DFT results

At the PBEsol on HSE06 geometries level, N on O's site in rutile SnO2 (space group P42/mnm) (charge +2, spin 1/2, about C1 symmetry, nucleus: N with 1 O at 1.40 Å and 2 Sn at 2.06 to 2.25 Å, part of the defect and with the most spin) (remark: this charge is never the stable one) shows an isotropic ¹⁴N hfcc of 29.3 MHz, a dipolar hyperfine coupling T of ¹⁴N (A∥ = A_iso + 2T) of 36.2 MHz, a ¹⁴N NQCC of -4.40 MHz and a N↑ − N↓ in the atom's Voronoi cell of 0.706 electrons.

According to r2SCAN on HSE06 geometries, a Cu substitutional on Si in Si2N2O (space group Cmc21, orthorhombic) (charge +1, spin 2, about C1 symmetry, nucleus: N with 2 Si at 1.74 to 1.75 Å and 1 Cu at 1.88 Å, 1.88 Å from the atom with the most spin) (remark: in a test radical the isotropic part was over 25% off the all-electron value) has an isotropic ¹⁴N hfcc of 14.6 MHz and a dipolar hyperfine coupling T of ¹⁴N (A∥ = A_iso + 2T) of 5.53 MHz.

At the DD-PBE0 on HSE06 geometries level, a Sb substitutional on N in beta-Si3N4 (charge -1, spin 1/2, on the N site with 3 Si at a mean 1.74 Å, about Cs symmetry, nucleus: N with 3 Si at 1.68 to 1.83 Å, 1.83 Å from the atom with the most spin, mean of 2 alike) (remark: this charge is never the stable one) shows an isotropic ¹⁴N hfcc of 58.3 MHz, a dipolar hyperfine coupling T of ¹⁴N (A∥ = A_iso + 2T) of 3.76 MHz, a ¹⁴N NQCC of -1.88 MHz and a N↑ − N↓ in the atom's Voronoi cell of 0.097 electrons.

At the PBEsol on HSE06 geometries level, a N vacancy defect paired with an O substitutional on N in w-AlN (charge +1, spin 1/2, about Cs symmetry, nucleus: N with 4 Al at 1.88 to 1.90 Å, 3.56 Å from the atom with the most spin, mean of 2 alike) shows an isotropic ¹⁴N hfcc of 11.2 MHz, a dipolar hyperfine coupling T of ¹⁴N (A∥ = A_iso + 2T) of 1.24 MHz, a ¹⁴N NQCC of -0.32 MHz and a N↑ − N↓ in the atom's Voronoi cell of 0.030 electrons.

According to r2SCAN on HSE06 geometries, an As vacancy defect paired with a N substitutional on As in ZB GaAs (charge 0, spin 1/2, about C1 symmetry, nucleus: N with 4 Ga at 2.04 to 2.07 Å, part of the defect, 2.07 Å from the atom with the most spin) (remark: this charge is never the stable one; in a test radical the isotropic part was over 25% off the all-electron value) has an isotropic ¹⁴N hfcc of 37.1 MHz and a dipolar hyperfine coupling T of ¹⁴N (A∥ = A_iso + 2T) of 3.23 MHz.

According to HSE06, the H interstitial paired with a Ga vacancy defect in α-GaN (charge 0, spin 1, about Cs symmetry, nucleus: N with 3 Ga at 1.93 to 1.94 Å, with the most spin, mean of 2 alike) has an isotropic ¹⁴N hfcc of 17.4 MHz, a dipolar hyperfine coupling T of ¹⁴N (A∥ = A_iso + 2T) of 18.8 MHz, a ¹⁴N NQCC of 4.21 MHz, an EFG asymmetry parameter η of 0.04, a N↑ − N↓ in the atom's Voronoi cell of 0.827 electrons and an integrated s spin density inside the atomic PAW sphere of 0.023 electrons.

At the HSE06 level, interstitial N in diamond cubic Si (space group Fd-3m) (charge 0, spin 1/2, about Cs symmetry, nucleus: N with 3 Si at 1.73 to 1.78 Å, part of the defect, 1.73 Å from the atom with the most spin) (remark: rough, as it's sensitive to the k-mesh) shows an isotropic ¹⁴N hfcc of 5.27 MHz and a dipolar hyperfine coupling T of ¹⁴N (A∥ = A_iso + 2T) of 1.10 MHz.

According to DD-PBE0 on HSE06 geometries, a N substitutional on O in anatase TiO2 (charge 0, spin 1/2, about C2v symmetry, nucleus: N with 3 Ti at 1.98 to 2.07 Å, part of the defect and with the most spin) (remark: this charge is never the stable one) has an isotropic ¹⁴N hfcc of 16.8 MHz, a dipolar hyperfine coupling T of ¹⁴N (A∥ = A_iso + 2T) of 35.1 MHz, a ¹⁴N NQCC of 5.83 MHz and a N↑ − N↓ in the atom's Voronoi cell of 0.813 electrons.

At the PBEsol on HSE06 geometries level, the H interstitial paired with a B vacancy defect in h-BN (space group P63/mmc, hexagonal) (at the measured lattice, charge -1, spin 1/2, about C2v symmetry, nucleus: N with 1 H at 1.02 Å and 2 B at 1.40 Å, 2.7 Å from the atom with the most spin) shows an isotropic ¹⁴N hfcc of -3.56 MHz, a dipolar hyperfine coupling T of ¹⁴N (A∥ = A_iso + 2T) of 0.24 MHz, a ¹⁴N NQCC of 0.06 MHz and a N↑ − N↓ in the atom's Voronoi cell of -0.002 electrons.